* underdense amorphous InGaZnO4 of density 5.24 g/cm³, O atom (bonded to 2 Ga and 1 Zn; 3.53 Å from the defect) at interstitial H (charge -1; as a hydroxyl; nearest metals Ga at 2.4 Å, Zn at 2.5 Å, Zn at 2.5 Å, In at 2.6 Å and In at 3.1 Å): DFT-r2SCAN (remark: such values missed their lab check; a learned potential made the glass; metals trap two of the electrons, and in HSE06 such forms are almost never as stable as charge +1; includes a lasting rearrangement of the glass) quadrupole coupling C_Q of ¹⁷O 4.57 MHz, field-gradient asymmetry η 0.71
* a-InGaO (In:Ga = 1:2), O atom (bonded to 1 In and 2 Ga; 2.85 Å from the defect) at an O vacancy (charge +2; the missing O was bonded to 4 Ga; nearest metals Ga at 2.1 Å, Ga at 2.1 Å, Ga at 2.1 Å, Ga at 2.2 Å and Ga at 3.3 Å): DFT-r2SCAN (remark: such values missed their lab check; a learned potential made the glass; the sign means little, as η is near 1) quadrupole coupling C_Q of ¹⁷O 4.74 MHz, field-gradient asymmetry η 0.94
* a-InGaO (In:Ga = 1:5), O atom (bonded to 3 Ga; 3.33 Å from the defect) at an O vacancy holding two H (charge +2; as one H on metal and a hydroxyl; the missing O was bonded to 3 Ga; nearest metals Ga at 2.0 Å, Ga at 2.2 Å, Ga at 2.6 Å, Ga at 3.2 Å and Ga at 3.4 Å): DFT-r2SCAN (remark: such values missed their lab check; a learned potential made the glass) quadrupole coupling C_Q of ¹⁷O -4.39 MHz, field-gradient asymmetry η 0.51
* amorphous In-Zn oxide (In:Zn = 1:5), O atom (bonded to 1 In and 3 Zn; 3.28 Å from the defect) at an O vacancy (charge 0; the missing O was bonded to 3 In; nearest metals In at 1.8 Å, In at 1.9 Å, In at 2.3 Å, Zn at 3.1 Å and Zn at 3.2 Å): HSE06 on r2SCAN geometries (remark: such values missed their lab check; a learned potential made the glass) quadrupole coupling C_Q of ¹⁷O 0.67 MHz
* a-InGaO (In:Ga = 1:1), O atom (bonded to 4 In at 2.15 to 2.23 Å), pristine, quenched model 3: DFT-r2SCAN (remark: such values missed their lab check; a learned potential made the glass) quadrupole coupling C_Q of ¹⁷O -2.35 MHz, field-gradient asymmetry η 0.18
* a-InZnO (In:Zn = 2:1), O atom (bonded to 3 In; 3.18 Å from the defect) at interstitial H (charge +1; as a hydroxyl; nearest metals Zn at 2.3 Å, In at 2.6 Å, In at 2.6 Å, Zn at 2.6 Å and In at 2.9 Å): DFT-r2SCAN (remark: such values missed their lab check; a learned potential made the glass) quadrupole coupling C_Q of ¹⁷O 4.71 MHz, field-gradient asymmetry η 0.32
* a-InGaZnO (In:Ga:Zn = 2:3:1), O atom (bonded to 2 In, 1 Ga and 1 Zn; to 1 In, 1 Ga and 1 Zn without the defect; 3.42 Å from the defect) at an O vacancy holding one H (charge -1; as H on metal; the missing O was bonded to 1 In, 2 Ga and 1 Zn; nearest metals Zn at 1.5 Å, Ga at 1.8 Å, Ga at 2.1 Å, Zn at 2.6 Å and In at 3.6 Å): DFT-r2SCAN (remark: such values missed their lab check; a learned potential made the glass; metals trap two of the electrons, and in HSE06 such forms are almost never as stable as charge +1) quadrupole coupling C_Q of ¹⁷O 3.48 MHz, field-gradient asymmetry η 0.35
* a-InGaZnO (In:Ga:Zn = 4:1:1), O atom (bonded to 3 In; to 3 In and 1 Ga without the defect; 2.81 Å from the defect) at an O vacancy (charge +2; the missing O was bonded to 2 In and 2 Ga; nearest metals Ga at 2.2 Å, In at 2.3 Å, In at 2.5 Å, Ga at 2.8 Å and Zn at 3.3 Å): DFT-r2SCAN (remark: such values missed their lab check; a learned potential made the glass; includes a lasting rearrangement of the glass) quadrupole coupling C_Q of ¹⁷O 5.93 MHz, field-gradient asymmetry η 0.18